## V_O + NH complex near the a-HfO2/a-In2O3 interface, 5.4 Å from interface 1 on the amorphous HfO2 side
HSE06 results
remark: one site in one model; a metastable level; the passivant doesn't stay bonded at the defect; the defect moves or rebonds away from this site; a nearby site is lower; a lower state of another sort isn't counted; includes a wider rearrangement of the stack; this method missed its lab check
transition level above valence band of amorphous In2O3 (+2/+1): 1.98 eV